When gaseous ZnEt2 (name: diethylzinc (DEZ)) is calculated with G0W0@ωB97X-D3(BJ)//ωB97X-D3(BJ), the IE of occupied level 1, numbered from the top with degenerate levels merged is 8.8 eV.

We ran G0W0@ωB97X-D3(BJ)//ωB97X-D3(BJ) on gaseous CoClBr (name: bromochlorocobalt) (remark: not checked against measurements) and found that its IE of occupied level 1, numbered from the top with degenerate levels merged is 11.1 eV, its IE of occupied level 2, numbered from the top with degenerate levels merged is 11.1 eV, its IE of occupied level 3, numbered from the top with degenerate levels merged is 11.3 eV, its IE of occupied level 4, numbered from the top with degenerate levels merged is 12.1 eV, its IE of occupied level 5, numbered from the top with degenerate levels merged is 12.2 eV and its IE of occupied level 6, numbered from the top with degenerate levels merged is 12.2 eV.

We ran G0W0@ωB97X-D3(BJ)//ωB97X-D3(BJ) on gaseous NbOCl2 (name: dichlorooxoniobium) (remark: not checked against measurements) and found that its IE of occupied level 1, numbered from the top with degenerate levels merged is 9.2 eV, its IE of occupied level 2, numbered from the top with degenerate levels merged is 12.2 eV, its IE of occupied level 3, numbered from the top with degenerate levels merged is 12.4 eV, its IE of occupied level 4, numbered from the top with degenerate levels merged is 12.6 eV, its IE of occupied level 5, numbered from the top with degenerate levels merged is 12.8 eV and its IE of occupied level 6, numbered from the top with degenerate levels merged is 13.6 eV.